Crystal & Symmetry & System & Functional & Remark & Surface formation energy [J m⁻²] \\
\hline
Ba$_5$Sb$_4$ & Cmce & (0 0 1) facet, 18.0 Å thick film & LDA & doubtful: it includes the strain energy of another functional's geometry & 0.54 \\